| compound | symmetry | case | functional | remark | result |
|---|---|---|---|---|---|
| Mn3Co(011) | No. 71 | terminated by a half layer of Mn, with Mn and Co beneath | DFT (r2SCAN) | - | isotropic part of the surface stress tensor (positive for tension) 2.2 N/m |
| CaTe2O5 | No. 14 | Te_Ca | r2SCAN with HSE06 band edges | further charges may be stable | E_ZPL (hole capture, initial charge 0) 2.57 eV; dFC (hole capture, initial charge state 0) 1.09 eV; mean energy of the phonons coupled to hole capture by a centre of charge 0 43 meV; classical barrier for nonradiative hole capture in charge state 0 0.50 eV; Eem (radiative h⁺ capture, initial charge 0) 1.48 eV; emission bandwidth at 300 K for hole capture by a center of charge 0 0.62 eV |
| CePd2Si2 | No. 139 | dilute P solute | DFT (r2SCAN) | it replaces Si; with a chemical potential of -1.08 eV for the replaced atom | impurity solution energy relative to its pure element -1.59 eV |
| TiSi2O6 | C2/c | Si vacancy, in the growth that favours it most | r2SCAN with HSE06 band edges | - | charge-state +1 formation energy (EF at the VB maximum) 4.28 eV; charge-state -1 formation energy (EF at the VB maximum) 9.17 eV; charge-state -2 formation energy (EF at the VB maximum) 12.62 eV; charge-state -3 formation energy (EF at the VB maximum) 16.85 eV; charge-state -4 formation energy (EF at the VB maximum) 21.33 eV |
| rutile SnO2 | P42/mnm | Al on Sn's site next to Ga on Sn's site | DFT (r2SCAN) | - | lowest calculated energy vs. the NN pair (charge -2, separation 4.76 Å) -0.17 eV |
| Cd8Te7Se(100) | No. 216 | terminated by a half layer of Cd, with Te3Se beneath, from the bulk band edges | hybrid DFT (HSE06) | - | E_vac − E_VBM 5.5 eV |
| Cu2Al2Te3Se | No. 5 | Mg_Al | r2SCAN+rVV10 with HSE06 band edges | - | acceptor ionization energy (0/-1) 0.06 eV; E_CBM - E(0/-1) 1.99 eV |
| β-zinc molybdate(010) | - | terminated by 2 O, with Zn beneath | DFT (r2SCAN) | - | computed surface gap 2.53 eV |